Simulation summary

With r²SCAN-D4//PBE0-D3(BJ), we obtain for the gas-phase reaction Si(CH3)3(N(C(CH3)(NCH(CH3)2))(CH(CH3)2)) → Si(CH3)3(NHCH(CH3)2) + CH3CH(CH3)NCCH2 (remark: not checked against measurements) a Δ_rH(298 K) of 113.6 kJ/mol.
Calculations on W replacing Ti at the 180° (100) DW in tetragonal-phase PbTiO3 (with a and b clamped to SrTiO3, charge +2, defect at (0.5, 0.5, 0.5) of the non-polar parent's cell, one defect per 65 Å² of wall, wall moving held flat) with r²SCAN+rVV10 (remark: not checked against measurements; uncorrected for its images' field, which can attract the wall) yield a barrier to the wall stepping through the defect in the more favorable direction of 0.386 eV, a barrier to the wall stepping through the defect in the less favourable direction of 0.387 eV, an overall barrier to wall passage through the defect, lower-barrier direction of 0.388 eV and a maximum cumulative energy rise as the domain wall passes the defect, harder direction of 0.388 eV.
Calculations on an adlayer of RuCp on Ru/Si-terminated CsCl-type RuSi(110) (1.7 nm² cell) with rev-vdW-DF2 (remark: a forced packing, past saturation) yield a φ (coverage 4.7 nm⁻²) of 3.92 eV and a mean atoms-in-molecules (Bader) net charge per adsorbate at 4.7 per square nanometre of -0.22 e.
Calculations on Cl on O's site in amorphous In-Ga oxide (In:Ga = 3:1) (at an O site originally bonded to Ga at 1.89 Å, Ga at 1.98 Å, In at 2.15 Å, In at 2.45 Å) with hybrid DFT (HSE06) (remark: a learned potential made the glass; not checked against measurements; one site in one model) yield a reaction energy ΔE for V_O (charge 0) + ½Cl2 → filled site (charge +1) with E_F at the conduction band minimum (negative if favourable) of -1.88 eV and a reaction energy ΔE for V_O (charge +2) + ½Cl2 → filled site (charge +1) with E_F at the conduction band minimum (negative if favourable) of -0.24 eV.